Calculated properties

| formula | space group | case | lab value | functional | remark | result |
|---|---|---|---|---|---|---|
| Cs3ZnBr5 | I4/mcm | - | - | DFT (r2SCAN) | doubtful | harmonic mean of the directional hole effective masses 2.188 m₀ |
| LuYGa2O6 | Imm2 | - | - | DFT (r2SCAN) | doubtful | harmonic mean of the directional hole effective masses 1.160 m₀ |
| Ca2PbSnF8 | P4mm, tetragonal | - | - | PBE+D3(BJ) | - | harmonic mean of the directional hole effective masses 2.228 m₀ |
| ordered Ge0.5Si0.5SSe | P1, triclinic | P1 configuration, 58% heteroatomic pairs | - | DFT (PBE) | doubtful | harmonic mean of the directional hole effective masses 1.273 m₀ |
| Se5Te | C2, monoclinic | - | - | PBE+rVV10L | - | harmonic mean of the directional hole effective masses 0.182 m₀ |
| ordered Hg0.25Cd0.75S0.75Se0.25 | P3m1, trigonal | - | - | GLLB-SC | - | harmonic mean of the directional hole effective masses 0.312 m₀ |
| SnSe | Cmcm, orthorhombic | -1.5% [100] uniaxial strain, lateral dimensions fixed | unstrained SnSe (orthorhombic, Pnma): hole mass = 0.15 m_e (density-of-states) | rVV10 | doubtful: the k-points may have missed a band edge, or a crossing of bands | harmonic mean of the directional hole effective masses 0.129 m₀ |
| CsAlO2 | Fd-3m, cubic | - | - | WC | doubtful | harmonic mean of the directional hole effective masses 1.671 m₀ |
| ordered GaTe0.75Se0.25 | P3m1, trigonal | +3% [0001] uniaxial strain, lateral dimensions fixed | - | DFT (r2SCAN) | - | harmonic mean of the directional hole effective masses 0.340 m₀ |
| K2AuCl3 | P-3m1, trigonal | - | - | PBE+D3 | - | harmonic mean of the directional hole effective masses 1.717 m₀ |
| Mg2ZnO3 | P-3m1, trigonal | +1.6% uniaxial strain parallel to [0001] | - | AM05+U | - | harmonic mean of the directional hole effective masses 1.117 m₀; E_strain 2.203 meV/atom; σ (uniaxial, tension positive) 4.976 GPa |
| orthorhombic SiS2 | Ibam, orthorhombic | - | - | DFT (LDA) | - | harmonic mean of the directional hole effective masses 1.449 m₀ |
| LiLaTi2O6 | I-42m, tetragonal | - | - | RPBE | doubtful | harmonic mean of the directional hole effective masses 2.257 m₀ |
| ordered W0.5Mo0.5SSe | P-6m2, hexagonal | +1% uniaxial strain parallel to [1-100] | - | DFT (LDA) | - | harmonic mean of the directional hole effective masses 0.693 m₀; E_strain 1.223 meV/atom; σ (uniaxial, tension positive) 2.141 GPa |
| Li4SrSe2Br2 | P4/mmm, tetragonal | +0.75% uniaxial strain parallel to [110] | - | PW91 | - | harmonic mean of the directional hole effective masses 0.845 m₀ |
| CsO | Immm | +3% uniaxial strain along [001] | - | GLLB-SC | - | harmonic mean of the directional hole effective masses 2.236 m₀ |
| Ge2NCl | Pmn21 | - | - | DFT (PBE) | - | harmonic mean of the directional hole effective masses 0.744 m₀ |
| ordered W0.25Mo0.75S2 | Pmm2, orthorhombic | -0.75% (010) biaxial strain | - | GFN1-xTB (tight binding) | doubtful: it relaxed to a cell whose proportions differ from the given one's by over 8% | harmonic mean of the directional hole effective masses 0.993 m₀; E_strain 1.252 meV/atom; half-trace of the in-plane stress tensor (compression negative) -1.545 GPa |
| MgCdAl4O8 | F-43m | - | - | DFT (PBE) | - | harmonic mean of the directional hole effective masses 1.081 m₀ |
| Ga3P2As | P3m1, trigonal | +0.8% (0001) biaxial strain | - | PBE+D3 | - | harmonic mean of the directional hole effective masses 0.170 m₀ |
| YGe2TaO8 | I-4m2 | - | - | DFT (PBE) | - | harmonic mean of the directional hole effective masses 2.734 m₀ |
| Ba3HfTi2O9 | P4/mmm, tetragonal | +2% uniaxial strain parallel to [001] | - | DFT (PBE) | - | harmonic mean of the directional hole effective masses 1.781 m₀; E_strain 3.818 meV/atom; σ (uniaxial, tension positive) 4.558 GPa |
| Li6CdO4 | P4_2/nmc, tetragonal | - | - | LDA+U | - | harmonic mean of the directional hole effective masses 1.634 m₀ |
| matlockite-type BaFCl | P4/nmm | at 1.5 GPa | - | r2SCAN+D4 | - | harmonic mean of the directional hole effective masses 1.488 m₀ |
| ScGa3O6 | R-3, rhombohedral | cell parameters taken from ScIn3O6 | - | DFT (LDA) | doubtful | harmonic mean of the directional hole effective masses 1.009 m₀ |
| RbNiCl3 | P63/mmc | - | - | DFT (PBE) | doubtful | harmonic mean of the directional hole effective masses 1.727 m₀ |
| InAlO3 | R32 | +2.25% uniaxial strain along [0001], other dimensions held | - | optB88-vdW | doubtful | harmonic mean of the directional hole effective masses 1.905 m₀ |
| LiF | Fm-3m, cubic | -0.8% uniaxial strain parallel to [001] | - | r2SCAN+D4 | doubtful | harmonic mean of the directional hole effective masses 2.492 m₀ |
| ordered Sb2Se1.5Te1.5 | - | sheet, biaxial in-plane strain ε = +1.5% | - | LAK | - | harmonic mean of the directional hole effective masses 0.760 m₀ |
| Ba2PbSn3O9 | P4/mmm, tetragonal | P = 10 GPa | - | DFT (r2SCAN) | doubtful | harmonic mean of the directional hole effective masses 1.425 m₀ |
| cubic Ba2BiSbO6 | - | - | - | DFT (r2SCAN) | - | harmonic mean of the directional hole effective masses 0.645 m₀ |
| Sr2ZrSnO6 | P4/mbm, tetragonal | - | - | DFT (PBE) | doubtful | harmonic mean of the directional hole effective masses 2.316 m₀ |